Calculated properties

Formula & Space group & Case & Functional & Remark & Result \\
\hline
gaseous RuH2Cl & - & name: chlorodihydridoruthenium & ωB97M-V//ωB97X-D3(BJ) & a species has a lower, rearranged form; a ground state's spin is unsure & energy of the rearranged cation relative to the cation at the neutral geometry -0.57 eV \\
the aqueous conversion of [La(C2H4O7P2)(H2O)5]⁻ (distorted dodecahedral, singlet, ligand bound by 3 phosphoryl O, protonated at alcohol O) to [La(C2H4O7P2)(H2O)4]⁻ (pentagonal bipyramidal, singlet, ligand bound by 3 phosphoryl O, protonated at alcohol O) & - & balanced by liquid water; ligand, in any protonation state: 1-hydroxyethane-1,1-diphosphonate & ωB97M-V/SMD//B3LYP-D4 with no outer waters & not checked against measurements & ΔG°(25 °C) -8.6 kJ/mol \\
monoclinic ZrO2 & P21/c & Te on O's site, on the O site with 3 Zr neighbours at a mean 2.09 Å, net spin 1 μB at charge +1 and 0 μB at charge 0 & DFT-r2SCAN & it has rearranged away from the named sites; one charge is never the lowest (negative U); the host also self-traps holes; such values missed their lab check & emission FWHM at 0 K for hole capture in charge state 0 0.44 eV \\
ScAl7N8 & Cm & interstitial Si, an ordered alloy, in the growth that favours it most, with chemical potentials relative to the elements of 0 eV for Si & r²SCAN with HSE06 band edges & a lower state may be missing; the guest may have taken a host atom's site; an unsure finite-size correction; not checked against measurements & E$_{form}$ at the VBM (q = +4) -4.85 eV; E$_{form}$ at the VBM (q = +3) -2.43 eV; defect formation energy E^f for a mid-gap Fermi level 5.59 eV \\
wurtzite-structure GaN with 8.33% of its cation sites occupied by Lu & - & (0001) film at 0% biaxial strain, one quasi-random Ga44Lu4N48 cell & DFT-PBEsol & not checked against measurements & longitudinal bulk acoustic wave velocity along the c axis, open circuit 7.13 km/s \\
adsorbate-free Cu(111) surface & - & ordered monolayer of the thiol C12H23F3S (R-SH → RS* + ½ H2, R = 12,12,12-trifluorododecyl), 4.55 molecules per nm², 1 per cell & rev-vdW-DF2 & without the metal adatoms that real thiolates bind & number of gauche defects in the tails 0 per cell; average number of bonds anchoring the adsorbate to the surface 3 per molecule; average distance from the adsorbate's S to the surface Cu atoms it is bonded to 2.41 Å \\
cubic ruthenium monoaluminide & Pm$\bar{3}$m & free-standing 1.04 nm thick (100) film, 7 atomic layers, both faces Al-terminated, with 5.6 O atoms/nm² adsorbed in an ordered layer on the top face, 300 K, current along [011] & PBEsol on rescaled r²SCAN geometries & not checked against measurements & width-normalized ballistic conductance at ΔE$_F$ = -0.2 eV 11.8 G₀/nm; width-normalized ballistic conductance at ΔE$_F$ = -0.1 eV 10.7 G₀/nm; width-normalized ballistic conductance at ΔE$_F$ = +0.1 eV 8.77 G₀/nm; width-normalized ballistic conductance at ΔE$_F$ = +0.2 eV 7.85 G₀/nm \\
4H-carborundum & - & Vac$_\text{C}$–F$_\text{C}$ complex, 4H polytype, charge +2, spin 1/2, on the quasi-cubic site of C and the quasi-cubic site of C, about C1 symmetry, nucleus: Si with 3 C at 1.87 to 1.90 Å and 1 Si at 2.65 Å, with the most spin & r²SCAN on HSE06 geometries & - & net unpaired spin inside the atomic Voronoi polyhedron 0.257 electrons \\
dissociation of adsorbed SiI into adsorbed I and adsorbed Si on the Si-terminated NiSi$_2$(111) surface & - & - & optB88-vdW//rev-vdW-DF2 & not checked against measurements & reaction energy at infinite separation of the adsorbed species -0.46 eV \\
a-SiO$_2$ with a surface OH coverage of 4.1 per nm² & - & MoCl5 adsorbed on a full inhibitor layer of HCOOH (bound by HCOOH + OH* → CHO2* + H2O; 4.1 per nm²), less one molecule per cell,, 1.45 nm² cell & transition-state theory on rev-vdW-DF2//r²SCAN+rVV10 & not checked against measurements; one patch of a glass that a learned potential made; the slab has a lower form; with estimated vibrations & k$_B$ T² d ln k$_{des}$/dT for molecular desorption at 400 °C 0.79 eV; log10 of the rate coefficient for molecular desorption in s⁻¹ at 250 °C 10.4; log10 of the rate coefficient for molecular desorption in s⁻¹ at 400 °C 12.1; log10 of the rate coefficient for molecular desorption in s⁻¹ at 550 °C 13.2 \\
initially bare anatase TiO2(101), after replacing 5.2 O per nm² by 2 Cl each & - & 1.16 nm² cell & r²SCAN+rVV10 & - & E$_{vac}$(modified) − E$_{vac}$(unmodified), each relative to the potential deep in the slab 1.47 eV \\
a-Si$_3$N$_4$ surface bearing 4.3 NH$_2$ groups and 4.3 NH groups per nm² & - & RuO4 adsorbed on a full inhibitor layer of acetylacetone (enol) (bound by Hacac + NH2* → C5H7O2* + NH3; 3.4 per nm²), 1.16 nm² cell & transition-state theory on r²SCAN+rVV10 & not checked against measurements; one patch of a glass that a learned potential made; the slab has a lower form; with estimated vibrations & k$_B$ T² d ln k$_{des}$/dT for molecular desorption at 250 °C 0.38 eV; log10 of the pre-exponential for desorption of the adsorbed molecule without reaction, in s⁻¹, at 250 °C 15.4; log10 of the rate coefficient for molecular desorption in s⁻¹ at 150 °C 10.9; log10 of the rate coefficient for molecular desorption in s⁻¹ at 250 °C 11.8; log10 of the rate coefficient for molecular desorption in s⁻¹ at 350 °C 12.4 \\
gas-phase dissociative ionization e⁻ + SiH(OMe) → SiH + OCH3⁺ (rearranged) + 2 e⁻ & - & - & r²SCAN-D4//ωB97X-D3(BJ) & not checked against measurements & 0 K thermochemical threshold energy 11.84 eV \\
rutile phase of TiO$_2$ & - & (101) film strained 50% of the way to the lattice of MoO2, space group P1, the ideal rutile cell's axes, single domain at 0 K and fixed strain & r²SCAN+rVV10 with PBEsol's Born charges and ε∞ & this method missed its lab check; its symmetry isn't settled; undoped rutile TiO2 comes out much too soft & mean zero-frequency dielectric permittivity ε(0) 245; through-thickness static relative permittivity 242; static relative permittivity along the a axis 165; static dielectric constant along b 197; c-axis static dielectric constant 372 \\
W(110) (clean surface) & - & tetrakis(dimethylamido)hafnium adsorbed on a full inhibitor layer of isopropanol (bound by iPrOH → C3H7O* + ½ H2; 4.0 per nm²), 1.48 nm² cell, gas at 10 Pa & transition-state theory on rev-vdW-DF2//r²SCAN+rVV10 & not checked against measurements; with estimated vibrations & log₁₀ of the equilibrium fractional surface coverage of the undissociated molecule at 250 °C, reactions excluded -10.3 \\
bare InN(11$\bar{2}$0) surface & - & reaction Sc (adatom) + In (top layer) → Sc (top layer) + In (adatom) (an adatom's exchange into the top layer), 1.40 nm² cell & HSE06-D3(BJ)//r²SCAN+rVV10 & not checked against measurements & reaction energy ΔE -3.55 eV \\